Simulation summary

crystal, symmetry, system, method, result
Th3CN2, Immm, (130) surface, PBE, surface energy per unit area 1.00 J m-2
(100) Hf2N2Po surface, #11, -, r²SCAN+rVV10, WF 4.38 eV